At the HSE06, on the structure from r2SCAN+U, of the electrons alone, at long wavelengths level, spinel Ga2CoO4 shows a refractive index of 1.949 and a linear birefringence of 0.000. As measured, Ga2CoO4 (Fd-3m) has a refractive index of 1.98 (spinel, single crystal, at 800 nm, ellipsometry).
At the r2SCAN, of the electrons alone, at long wavelengths level, trigonal barium bismuth oxide (BaBi2O6) (space group P-31m) shows a refractive index of 1.996 and a linear birefringence of 0.282.